{"compound": "SbTaH8", "space_group": "Pmmm, no. 47", "method": "r²SCAN", "density of states within about 0.2 eV of the Fermi energy [states/eV per atom]": 0.228}